First-principles data

Q: What does HSE06+D3(BJ) give for OsO2F4 [P61] (+1% biaxial strain in the (0001) plane)?
A: The volume per atom is 14.7 A^3/atom.

Q: What does HSE12s give for ordered Ta1.5Nb0.5WPt [Pmm2]?
A: The volume per atom is 16.7 A^3/atom.

Task: estimate the LDA result for CaNi2Sb2O4Se2 [I4/mmm] (uniaxially strained by +2.4% along [110]).
Answer: density of states within about 0.4 eV of the Fermi energy 0.485 states/eV per atom

Q: What does PBEsol give for Pb2MgSnTe4 [R3m]?
A: The enthalpy of formation is -0.45 eV atom⁻¹.

Q: What does MS0 give for Ba2HgSe2F2 [P-4m2]?
A: The theoretical direct band gap is 1.568 eV.

Task: estimate the PBEsol result for Mn3Co2PtNi2 [Fmm2] (-1.2% (001) biaxial strain) (remark: doubtful).
Answer: magnetization M 0.00 μB/atom

Q: What does MACE-MPA-0 (machine-learned potential) give for LaCaPO [R-3m] (remark: without LO-TO splitting)?
A: The highest Γ-point phonon frequency is 455 1/cm.

Task: estimate the PBEsol result for K4CuCl5 [R3m].
Answer: hole effective mass mh* harmonically averaged over directions 3.756 m0

Task: estimate the rVV10 result for C2H8ClN5O [P-1] (uniaxially strained by -1.5% along [001]) (remark: doubtful).
Answer: hole effective mass mh* harmonically averaged over directions 3.891 m0

Task: estimate the r2SCAN+D4 result for LuAu2 [P6/mmm].
Answer: volume per atom 20.3 A^3/atom

Task: estimate the PET-OMat-S (machine-learned potential) result for Y2Cu3Al [R-3m].
Answer: bulk modulus K 76 GPa

Task: estimate the CHGNet 0.3.0+D3(BJ) (machine-learned potential) result for Pt3SSe5 [P31m] (uniaxially strained by +0.5% along [11-20]) (remark: doubtful: it relaxed to a cell whose proportions differ from the given one's by over 8%).
Answer: volume per atom 18.9 A^3/atom